Simulation summary

When HfCl4 adsorbed on a full inhibitor layer of bis(dimethylamino)dimethylsilane (bound by SiMe2(NMe2)2 + H* → SiC4H12N* + C2H7N; 2.3 per nm²), less one molecule per cell, on hydroxylated monoclinic ZrO2(-111), with 4.5 bridging OH per nm² (1.33 nm² cell) is calculated with transition-state theory on optB88-vdW//r²SCAN+rVV10 (remark: not checked against measurements; with estimated vibrations), the E_a(molecular desorption, 250 °C) in the Arrhenius rate law is 2.92 eV, the log10 of the molecular desorption rate constant in s⁻¹ at 150 °C is -17.5, the log10 of the molecular desorption rate constant in s⁻¹ at 250 °C is -10.8 and the log10 of the molecular desorption rate constant in s⁻¹ at 350 °C is -6.3.
We ran r²SCAN+rVV10 on Mo(C6H6)2 adsorbed on a full inhibitor layer of acetylacetone (enol) (bound by Hacac → C5H7O2* + ½ H2; 3.4 per nm²), less one molecule per cell, on bare TiN(100) (1.78 nm² cell) (remark: its electronic state is in doubt) and found that its min. d(H···H) between adsorbate and inhibitor is 2.24 angstrom, its elevation of the precursor's Mo above the highest non-hydrogen atom of the undisturbed layer is 3.4 angstrom and its net Bader charge on the adsorbed molecule is 0.00 e.